{"formula": "TlY2CuS4", "sg": "Cmcm", "case": "wavelength: 225", "xc": "HSE06 with independent particles", "optical absorption coefficient at 225 nm (HSE06 bands) [per μm]": 90.80, "independent-particle optical dielectric constant from the HSE06 band structure": 6.28}